Simulation summary

Q: What does r²SCAN give for WC (space group P-6m2) (WC-type structure, in hydrostatic tension) (remark: past the first instability in r2SCAN)?
A: The engineering volume strain εV at a direction-averaged linear strain of 12% is 40.4 %, the engineering volume strain εV at a direction-averaged linear strain of 14% is 48.1 %, the engineering volume strain εV at a direction-averaged linear strain of 16% is 56.0 %, the engineering volume strain εV at a direction-averaged linear strain of 18% is 64.1 % and the engineering volume strain εV at a direction-averaged linear strain of 20% is 72.6 %.

Task: estimate the r2SCAN+rVV10 result for a single B adatom on monolayer WSe2 (remark: not checked against measurements; a lower site may have been missed; one such structure, met by chance).
Answer: Ead from the free atom, after surface incorporation or rearrangement -3.508 eV

Task: estimate the HSE06 result for an O atom (bonded to 3 Al at 1.85 to 1.94 Å; 5.0 Å from the defect's centre; 0.6 Å into the amorphous Al2O3 from the interface) at an O vacancy (charge +2; 1.0 Å into the amorphous InGaZn4O7 from the interface) in a stack of non-crystalline Al2O3 layer over a non-crystalline InGaZn4O7 underlayer (remark: one small model of the interface; includes a wider rearrangement of the stack).
Answer: q_O (IAO, ground state) -0.92 e

Task: estimate the ωB97M-V/SMD//B3LYP-D4 result for the aqueous cleavage of the Si-O bond of Si(OH)3-OH by NH3 (3 further explicit waters, etchant at 1 mol/L, associative path) (remark: this method missed its lab check).
Answer: gas-phase electronic component of the free-energy barrier at 25 °C 7.5 kJ mol⁻¹

Task: estimate the PBEsol on rescaled r2SCAN geometries result for a substrate-free layer, 1.3 nm thick, parallel to the (0001) plane of TaN (tantalum nitride) (space group P-6m2, #187) (9-atomic-layer slab, Ta termination on both surfaces, ordered O overlayer adsorbed on the upper one at a coverage of 6.7 atoms/nm², 300 K, current ∥ [11-20]) (remark: not checked against measurements; a slightly lower magnetic state may exist).
Answer: ballistic conductance per unit width at E − EF = -0.2 eV 9.04 G₀/nm, ballistic conductance per unit width at E − EF = -0.1 eV 8.69 G₀/nm, ballistic conductance per unit width at E − EF = +0.1 eV 6.65 G₀/nm and ballistic conductance per unit width at E − EF = +0.2 eV 5.53 G₀/nm

Q: What does HSE06 give for an N vacancy with added H near the interface of HfO2 on GaN(0001) (1.5 Å into the GaN from interface 1, the Ga face, (0001), of GaN against HfO2) (remark: one site in one model; one charge is only metastable; includes a wider rearrangement of the stack; its depth differs with its charge; this method missed its lab check)?
A: The thermodynamic charge transition level ε(0/-1) referenced to the GaN valence band maximum is 3.43 eV and the thermodynamic charge transition level ε(0/-2) referenced to the GaN valence band maximum is 3.30 eV.

Q: What does HSE06 ΔSCF give for a Hf atom (bonded to 5 O at 1.94 to 2.18 Å; 2.2 Å from the defect's centre; 0.4 Å into the amorphous SiO2 from the SiO2/HfO2 interface nearest the channel's upper face) at an O vacancy (charge 0; 1.0 Å into the amorphous SiO2 from the SiO2/HfO2 interface nearest the channel's upper face) in a stack of HfO2/SiO2/Si(110) (remark: atoms' shifts narrowly missed their lab check; one small model of the interface; a final state kept from drawing electrons into an empty level; the frozen core made Hf's shifts 21% too large in test molecules; includes this model's interface dipole)?
A: The ΔEB(Hf 4f) referenced to the average line position inside the a-HfO2 layer without the defect is 0.32 eV.

Q: What does PBEsol give for the band of the wag of CH2 bonded to C and S (mixed with the rock of CH3 bonded to C; one mode per cell) at the reacting site after the step EtSH → SEt* + H* (EtSH dissociates at a bond to H) on pristine W(110) slab (A_cell = 1.1 nm²) (remark: not checked against measurements; the product may have lower forms)?
A: The IR intensity per cell from the dynamic dipole normal to the surface is 7.9 km/mol.

Task: estimate the LDA result for polar orthorhombic (Pca21) ZrO2 with In on 6.25% of the cation sites and compensating vacancies on 1.56% of the O sites ((001) epitaxial film, biaxial strain of +2%, alloy modelled by one Zr30In2O63 SQS, spatially uniform switching by oxygen transit through the metal planes, via Pbcm) (remark: the same calculation in r2SCAN+rVV10 missed its lab check; real films switch at far lower fields).
Answer: ideal coercive field from the steepest point of the switching energy profile, forward 15.9 MV/cm and Ec,int from the path's maximum slope, backward direction 13.7 MV/cm

Task: estimate the DD-r2SCAN result for O on N's site next to a vacancy of N in beta-Si3N4 (space group P63/m) (on the N site with 3 Si neighbours at a mean 1.73 Å and the N site with 3 Si neighbours at a mean 1.74 Å, net spin 1 μB at charge +1 and 0 μB at charge 0) (remark: one charge is never the lowest (negative U); such values missed their lab check).
Answer: emission bandwidth at 0 K for electron capture by a center of charge +1 0.65 eV and emission linewidth at 0 K for hole capture by the 0 charge state 0.60 eV

Q: What does r2SCAN+rVV10//rev-vdW-DF2 give for the reaction CH3OH* → CH3O* + H* on Rh(111) precovered with 1.9 (EtCp) per nm² (1.57 nm² cell) (remark: the same calculation in rev-vdW-DF2 missed its lab check on clean surfaces' barriers; the slab's lower magnetic state isn't used)?
A: The forward activation barrier from the adsorbed reactant is 0.71 eV and the activation barrier for the back reaction starting from separately adsorbed products is 0.96 eV.

Task: estimate the rev-vdW-DF2 result for an ordered monolayer of the amine C6H7N (R-NH2 → RNH2*, R = phenyl) on clean β-Mo2N (001) surface (packing density 3.69 molecules/nm², 2 per supercell) (remark: not checked against measurements; r2SCAN+rVV10's magnetism here may be an artefact; the uncoated surface has a lower, rebuilt form; a ring has leant over, and binds through its carbons).
Answer: average reaction energy per adsorbate (uncoated surface and gas as reference, negative = favourable) -1.62 eV and ΔE_rxn per unit area (vs uncoated surface + gas, negative if exothermic) -6.0 eV/nm²

Q: What does LAK on r2SCAN geometries give for a Zn atom (bonded to 4 O and 1 H; to 5 O without the defect; 1.99 Å from the defect) at an O vacancy holding two H (charge 0; as two H on metals; the missing O was bonded to 3 In and 1 Zn; nearest metals In at 2.0 Å, Zn at 2.3 Å, In at 2.5 Å, In at 2.5 Å and Zn at 2.6 Å) in amorphous In-Ga-Zn-O (In:Ga:Zn = 2:1:3) (remark: such values missed their lab check; a learned potential made the glass)?
A: The ⁶⁷Zn quadrupole coupling constant (C_Q) is -15.6 MHz.

Task: estimate the r2SCAN+rVV10 result for the reaction Si-O + HBr → Si-Br + H-O of one molecule with one Si-O bond in methylated silica glass (SiCOH) with three Si atoms per methyl group (simulation cell Si30C10O55H30) (state: pre-reaction complex, site: one bond selected for low TS energy, length: 1.62 Å, attacked Si neighbours: 4 O, leaving O neighbours: 2 Si, bond angle at leaving O: 122°) (remark: the glass is a bond-switching model).
Answer: atoms-in-molecules (AIM) charge on the Si undergoing attack 3.25 e, Bader charge of the leaving oxygen -1.62 e, AIM charge on the bromine atom from the reactant molecule -0.19 e and atoms-in-molecules (AIM) net charge of the transferred hydrogen 0.19 e

Task: estimate the PBEsol on rescaled r2SCAN geometries result for a substrate-free layer, 0.64 nm thick, parallel to the (110) plane of AlOs (space group Pm-3m, #221) (3 atomic layers thick, [1-10] transport direction, T = 300 K) (remark: not checked against measurements).
Answer: ballistic conductance per unit width 8.74 G₀/nm, specific ballistic conductance Gb/A 1.07 ×10¹⁵ S/m², ballistic G/A as a fraction of the bulk value 0.778 and conductivity ratio σ/σ_bulk assuming equal, constant relaxation times 0.546

Q: What does G0W0@ωB97X-D3(BJ)//ωB97X-D3(BJ) give for gaseous Hf(MeCp) (name: (methylcyclopentadienyl)hafnium) (remark: not checked against measurements)?
A: The IE of occupied level 7, numbered from the top with degenerate levels merged is 13.1 eV, the IE of occupied level 8, numbered from the top with degenerate levels merged is 13.4 eV, the IE of occupied level 9, numbered from the top with degenerate levels merged is 13.8 eV, the IE of occupied level 10, numbered from the top with degenerate levels merged is 14.8 eV, the IE of occupied level 11, numbered from the top with degenerate levels merged is 14.8 eV and the IE of occupied level 12, numbered from the top with degenerate levels merged is 17.0 eV.